[MACE-MPA-0 (machine-learned potential)] CaIn₃ in No. 221: longitudinal speed of sound in a polycrystal = 2.997 km/s, transverse speed of sound in a polycrystal = 1.731 km/s, elastic Debye temperature = 192.1 K
[PET-OMAD-S (machine-learned potential)] Y₆Al₂C in No. 225: longitudinal speed of sound in a polycrystal = 4.992 km/s, transverse speed of sound in a polycrystal = 3.033 km/s, elastic Debye temperature = 343.1 K
[PBEsol] YScHf₂Ag₂ in No. 2: longitudinal speed of sound in a polycrystal = 3.744 km/s, transverse speed of sound in a polycrystal = 1.858 km/s, elastic Debye temperature = 224.4 K
[PBEsol] Sc₆Bi₂SbS₃ in No. 12: longitudinal speed of sound in a polycrystal = 4.894 km/s, transverse speed of sound in a polycrystal = 2.710 km/s, elastic Debye temperature = 326.4 K
[PBEsol] YRhZn in No. 63: longitudinal speed of sound in a polycrystal = 4.702 km/s, transverse speed of sound in a polycrystal = 2.372 km/s, elastic Debye temperature = 300.7 K
[PBEsol] CsRbTeF₄Br₂ in No. 119: longitudinal speed of sound in a polycrystal = 2.210 km/s, transverse speed of sound in a polycrystal = 0.978 km/s, elastic Debye temperature = 106.6 K
[HSE06] LaYRu₂Co₂B₄ in No. 21: longitudinal speed of sound in a polycrystal = 5.758 km/s, transverse speed of sound in a polycrystal = 3.273 km/s, elastic Debye temperature = 451.0 K
[PBEsol] Al₃PAs₂ in No. 44: longitudinal speed of sound in a polycrystal = 6.347 km/s, transverse speed of sound in a polycrystal = 3.553 km/s, elastic Debye temperature = 419.8 K
[MACE-MPA-0 (machine-learned potential)] TaNb₆Pd in No. 200: longitudinal speed of sound in a polycrystal = 5.001 km/s, transverse speed of sound in a polycrystal = 2.317 km/s, elastic Debye temperature = 296.0 K
[SevenNet-l3i5 (machine-learned potential)] Ta3Ni in Pm-3n: longitudinal speed of sound in a polycrystal = 4.332 km/s, transverse speed of sound in a polycrystal = 2.023 km/s, elastic Debye temperature = 265.3 K
[PBEsol] Mn₅Ir in No. 12 (remark: not the ground state): longitudinal speed of sound in a polycrystal = 6.415 km/s, transverse speed of sound in a polycrystal = 3.686 km/s, elastic Debye temperature = 545.8 K
[PBEsol] Ag₅AuO₄ in No. 12: longitudinal speed of sound in a polycrystal = 2.761 km/s, transverse speed of sound in a polycrystal = 1.092 km/s, elastic Debye temperature = 146.2 K
[PBEsol] FeRhNi₄ in No. 38: longitudinal speed of sound in a polycrystal = 6.040 km/s, transverse speed of sound in a polycrystal = 3.096 km/s, elastic Debye temperature = 461.9 K
[PBEsol] Sc₃RuRh₂ in No. 164: longitudinal speed of sound in a polycrystal = 5.714 km/s, transverse speed of sound in a polycrystal = 3.021 km/s, elastic Debye temperature = 398.8 K
[PBEsol] InGaAlSb3 in C2221: longitudinal speed of sound in a polycrystal = 4.027 km/s, transverse speed of sound in a polycrystal = 2.259 km/s, elastic Debye temperature = 239.3 K
[r²SCAN] Mg₂Hf₅Zr₃Zn₂ in No. 44: longitudinal speed of sound in a polycrystal = 4.098 km/s, transverse speed of sound in a polycrystal = 2.257 km/s, elastic Debye temperature = 270.1 K